Computed values

PBEsol run on monoclinic Pb3SSe2 (space group C2/c, monoclinic) finished: bulk elastic modulus = 55 GPa
PBEsol run on monoclinic ordered Cd0.25Hg0.75Se0.5S0.25Te0.25 (space group Cm, monoclinic) finished: bulk elastic modulus = 50 GPa
rev-vdW-DF2 run on hexagonal AsSBr (space group P6_3mc, hexagonal) finished: bulk elastic modulus = 28 GPa
SevenNet-0 (machine-learned potential) run on cubic In2MgCa (space group Fm-3m, cubic) finished: bulk elastic modulus = 35 GPa
MACE-MPA-0 (machine-learned potential) run on tetragonal Nb3Ta4 (space group I4/mmm, tetragonal) finished: bulk elastic modulus = 178 GPa
PBEsol run on rhombohedral Sr2BaSi6 (space group R-3, rhombohedral) finished: bulk elastic modulus = 59 GPa
PET-OMAD-S (machine-learned potential) run on trigonal ordered Ba0.5Sr0.5CuZn (space group P-3m1, trigonal) finished: bulk elastic modulus = 42 GPa
PET-OMAD-S (machine-learned potential) run on Sr2Sn4SbAs3 (space group Cm) finished: bulk elastic modulus = 41 GPa
PBEsol run on tetragonal Ag4Rh (space group I4/m, tetragonal) finished: bulk elastic modulus = 143 GPa
PBEsol run on SrPtAgGe2 (space group I-4m2) finished: bulk elastic modulus = 86 GPa
N12 run on tetragonal Bi2AgLa (space group P4/nmm, tetragonal) (remark: doubtful: it relaxed to a cell whose proportions differ from the given one's by over 8%) finished: bulk elastic modulus = 60 GPa
PBEsol run on tetragonal AlZr2Sc (space group I4/mmm, tetragonal) finished: bulk elastic modulus = 91 GPa